Calculated properties

DFT-r2SCAN gives tetragonal Ba<sub>2</sub>CuIn<sub>3</sub>Pt<sub>4</sub> [P-4m2] a hyperbolic bandwidth of 0.00 eV and an average interband dielectric loss factor ε″ over the 800–2500 nm band of 32.
DFT-r2SCAN gives monoclinic GeInPt [C2/m] a hyperbolic bandwidth of 0.00 eV and an average interband dielectric loss factor ε″ over the 800–2500 nm band of 23.
DFT-r2SCAN gives trigonal Au<sub>2</sub>CuZn<sub>2</sub>Zr [P-3m1] a hyperbolic bandwidth of 0.00 eV and an average interband dielectric loss factor ε″ over the 800–2500 nm band of 39.
DFT-r2SCAN predicts that tetragonal Al<sub>3</sub>Y<sub>2</sub>Zn<sub>5</sub> [P-4m2] has a hyperbolic bandwidth of 0.00 eV and an average interband dielectric loss factor ε″ over the 800–2500 nm band of 27.
r²SCAN+rVV10 predicts that hexagonal I<sub>3</sub>Zr [P6<sub>3</sub>/mcm] has a hyperbolic bandwidth of 1.13 eV and an average interband dielectric loss factor ε″ over the 800–2500 nm band of 0.55.
DFT-r2SCAN predicts that MgAg2Ga3 [Pmc21] has a hyperbolic bandwidth of 0.00 eV and an average interband dielectric loss factor ε″ over the 800–2500 nm band of 73.
DFT-r2SCAN gives tetragonal AgAl<sub>4</sub>Sc<sub>5</sub> [P4/mmm] a hyperbolic bandwidth of 0.00 eV and an average interband dielectric loss factor ε″ over the 800–2500 nm band of 29.
DFT-r2SCAN predicts that tetragonal CNiPdSc<sub>2</sub> [P4/mmm] has a hyperbolic bandwidth of 0.00 eV and an average interband dielectric loss factor ε″ over the 800–2500 nm band of 28.
DFT-r2SCAN gives tetragonal Al<sub>4</sub>Ca<sub>2</sub>Pt<sub>3</sub>Zn [P-4m2] a hyperbolic bandwidth of 0.00 eV and an average interband dielectric loss factor ε″ over the 800–2500 nm band of 44.
DFT-r2SCAN predicts that orthorhombic Ag<sub>2</sub>BaIn<sub>10</sub> [Fmmm] has a hyperbolic bandwidth of 0.00 eV and an average interband dielectric loss factor ε″ over the 800–2500 nm band of 75.
DFT-r2SCAN predicts that BaMgAu4In2 [R-3m] has a hyperbolic bandwidth of 0.00 eV and an average interband dielectric loss factor ε″ over the 800–2500 nm band of 32.
DFT-r2SCAN predicts that tetragonal Ca<sub>2</sub>Cu<sub>3</sub>Ge<sub>4</sub>Ru [P-4m2] has a hyperbolic bandwidth of 0.00 eV and an average interband dielectric loss factor ε″ over the 800–2500 nm band of 31.
DFT-r2SCAN predicts that tetragonal Ca<sub>2</sub>GaNi<sub>4</sub>Si<sub>3</sub> [P-4m2] has a hyperbolic bandwidth of 0.00 eV and an average interband dielectric loss factor ε″ over the 800–2500 nm band of 35.
DFT-r2SCAN gives hexagonal CoFePt [P6<sub>3</sub>/mmc] a hyperbolic bandwidth of 0.00 eV and an average interband dielectric loss factor ε″ over the 800–2500 nm band of 25.
DFT-r2SCAN predicts that hexagonal BaYZn<sub>4</sub> [P6/mmm] has a hyperbolic bandwidth of 0.05 eV and an average interband dielectric loss factor ε″ over the 800–2500 nm band of 31.
DFT-r2SCAN predicts that SrAgZn3 [Cmcm] has a hyperbolic bandwidth of 0.00 eV and an average interband dielectric loss factor ε″ over the 800–2500 nm band of 48.
DFT-r2SCAN gives tetragonal Rh<sub>2</sub>YZr [P4/mmm] a hyperbolic bandwidth of 0.00 eV and an average interband dielectric loss factor ε″ over the 800–2500 nm band of 27.
DFT-r2SCAN gives tetragonal Cu<sub>4</sub>La<sub>3</sub>Y [P4/mmm] a hyperbolic bandwidth of 0.00 eV and an average interband dielectric loss factor ε″ over the 800–2500 nm band of 25.
DFT-r2SCAN gives tetragonal CuIrRh<sub>6</sub> [P4/mmm] a hyperbolic bandwidth of 0.00 eV and an average interband dielectric loss factor ε″ over the 800–2500 nm band of 116.
DFT-r2SCAN predicts that rhombohedral LaMg<sub>9</sub>Sr<sub>2</sub> [R-3m] has a hyperbolic bandwidth of 0.00 eV and an average interband dielectric loss factor ε″ over the 800–2500 nm band of 44.
DFT-r2SCAN gives tetragonal As<sub>2</sub>CaCuPd [I-4m2] a hyperbolic bandwidth of 0.18 eV and an average interband dielectric loss factor ε″ over the 800–2500 nm band of 16.
DFT-r2SCAN gives monoclinic B<sub>2</sub>PRh<sub>6</sub> [C2/m] a hyperbolic bandwidth of 0.00 eV and an average interband dielectric loss factor ε″ over the 800–2500 nm band of 34.
DFT-r2SCAN predicts that Ti3Rh [Immm] has a hyperbolic bandwidth of 0.00 eV and an average interband dielectric loss factor ε″ over the 800–2500 nm band of 49.
DFT-r2SCAN predicts that rhombohedral Mo<sub>8</sub>ScZr<sub>3</sub> [R3m] has a hyperbolic bandwidth of 0.00 eV and an average interband dielectric loss factor ε″ over the 800–2500 nm band of 46.